- BiLiTe₂ (space group R-3m, No. 166), metal: Li, role: anode: r²SCAN+rVV10 V_avg (vs. Li, lower cutoff 0.05 V) 1.19 V, specific capacity for lithium down to 0.05 V 341 mAh/g, ΔV/V0 after Li uptake to a lower cutoff of 0.05 V 80 %